Simulation summary

| Compound | Space group | Case | Method | Result |
|---|---|---|---|---|
| ScPdZnAl | F-43m | - | DFT (r2SCAN) | absorption of a small sphere in water (400 to 700 nm) 21 μm²/μm³; absorption of a small sphere in water (700 to 1350 nm) 4.2 μm²/μm³ |
| Tl2HgBr8 | C2/m | - | r²SCAN+rVV10 | energy above hull 53 meV/atom; cohesive energy 2.09 eV/atom; density 5.63 g/cm³; formation energy with spin-orbit coupling -0.505 eV/atom |
| Pd3Au2Bi | P-3m1 | - | DFT (r2SCAN) | nearest neighbours (Pd–Au) 2.76 Å; nearest neighbours (Pd–Bi) 2.82 Å |
| Eu5Pd2 | C2/c | - | DFT (r2SCAN) | volume 32 Å³ per atom |
| La3Ag2Zn2Si4 | Immm | - | DFT (r2SCAN) | electrons per atom (filled shells, Zn 3d) 9.9; band centre from the Fermi level (filled shells, Zn 3d) -7.60 eV; electrons per atom (filled shells, Si 3p) 3.3; band centre from the Fermi level (filled shells, Si 3p) -2.66 eV |
| Cs2PbCdF6 | Fm-3m | - | DFT (r2SCAN) | mean Bader basin volume (Cs) 34.7 Å³; mean Bader basin volume (Pb) 20.5 Å³; mean Bader basin volume (Cd) 14.0 Å³; mean Bader basin volume (F) 16.2 Å³ |
| YZr3Co8 | R3m | - | DFT (r2SCAN) | shear modulus 68.2 GPa; Young's modulus 178 GPa; Poisson ratio 0.30; density 8.09 g/cm³; hydrostatic bulk modulus 151 GPa; universal anisotropy index 0.30 |
| SmVO4 | I41/a | - | DFT (r2SCAN) | electron mass (in the ab plane) 2.3 m_e; electron mass (along c) 12 m_e |
| GdZnGe | P6_3/mmc | - | DFT (r2SCAN) | nearest neighbours (Zn–Ge) 2.48 Å; nearest neighbours (Gd–Zn) 2.96 Å; nearest neighbours (Gd–Ge) 3.06 Å |
| Hf3PdAl3Ge2 | P-62m | - | DFT (r2SCAN) | permittivity at 633 nm (ε1) 6.1; permittivity at 633 nm (ε2) 23 |
| Pd2Au2Zn5 | P-1 | - | DFT (r2SCAN) | elastic constant (C45) -8.3 GPa; elastic constant (C46) 6.3 GPa; elastic constant (C56) 0.0 GPa |
| CsHS2O6F2 | C2/c | - | DFT (r2SCAN) | field gradient Vzz (Cs) -2.26 ×10²¹ V/m²; field gradient's asymmetry (Cs) 0.85; quadrupole coupling size (Cs) 0.187 MHz; highest NQR line (Cs) 0.037 MHz; field gradient Vzz (H) 0.54 ×10²¹ V/m²; field gradient's asymmetry (H) 0.72 |
| CaNi2O4 | I4_1/amd | - | r²SCAN+U | site moments (Ni) 1.01 μB; site moments (O) -0.03 μB |
| Li2NpCl6 | P42/mnm | 237Np Mössbauer spectrum | DFT (r2SCAN) | isomer shift against NpAl2 (Np) -4 mm/s |
| Sr2TaN3 | C2/c | - | r²SCAN + spin-orbit coupling | valence spin splitting 0.00 meV; valence spin splitting coefficient α 0.00 eV Å; conduction spin splitting 0.00 meV; conduction spin splitting coefficient α 0.00 eV Å |
| triclinic boron trihydroxide | - | - | r²SCAN+rVV10 | mean Bader basin volume (H) 1.5 Å³; mean Bader basin volume (B) 1.5 Å³; mean Bader basin volume (O) 17.0 Å³ |